AgCd2InS4 (I-42m), -3% biaxial strain in the (001) plane; DD-r2SCANH; calculated E_gap 2.1 eV
CuAuIn4 (P4/mmm); HSEsol+SOC; calculated E_gap 0.0 eV